DFT results

Formula; Space group; Functional; Imaginary part of the dielectric constant due to interband transitions at 3 eV; Imaginary part of the dielectric constant due to interband transitions at 5 eV
Zr3Cu2Al4; #12; DFT-r2SCAN; 12; 12